First-principles data

Experimentally, C (diamond, Fd-3m) has a smallest direct gap of 7.4 eV (298 K).
Q: What does HSE06@PBE give for lonsdaleite (C) (P63/mmc)?
A: The calculated min. direct gap is 6.261 eV.

Q: What does LDA give for Sn2Zr2SSe7 (P3m1) (remark: doubtful: it includes the strain energy of another functional's geometry)?
A: The formation enthalpy is -0.9 eV/atom.

Measurements on ZrO2 (monoclinic, P21/c) find a shear modulus of 96 GPa (polycrystal, 298 K). Measurements on ZrO2 (phase not stated) find a Young's modulus of 200 GPa (structural ceramic), a Poisson's ratio of 0.31 (ceramic, sintered), a longitudinal speed of sound of 7020 m/s (ceramic, sample density 5.70 g/cm3) and a transverse speed of sound of 3660 m/s, or 3.66 km/s (ceramic, sample density 5.70 g/cm3).
Task: estimate the GGA-PBEsol result for zirconium dioxide (#62).
Answer: VRH shear modulus G 23.90 GPa, polycrystalline Young's modulus (Hill) 67.17 GPa, νH 0.405, isotropic aggregate VP 6.784 km/s, transverse wave speed cT in a polycrystalline solid 2.711 km/s and elastic-constant Debye temperature TD 331.5 K

Task: estimate the MACE-MPA-0 (machine-learned potential) result for LaScN2 (#123) (remark: without LO-TO splitting).
Answer: maximum zone-center phonon frequency (no LO-TO splitting) 425 cm⁻¹

Q: What does GGA-PBE give for W2MoO9 (Cmmm)?
A: The V/N is 15 A^3/atom.

Task: estimate the rev-vdW-DF2 result for MnSnN2 (#156) (biaxially strained by -1.5% in the (0001) plane) (remark: doubtful).
Answer: density of states N(E) averaged over approximately EF ± 0.2 eV 0.451 states/eV per atom and spin polarization around the Fermi energy -33.03 %

Q: What does revPBE+D3(BJ) give for SrHgOTe (#63)?
A: The calculated band gap is 0.2 eV.

Q: What does GGA-PBE give for Cd2SeTe (#38)?
A: The V/N is 29 A^3/atom.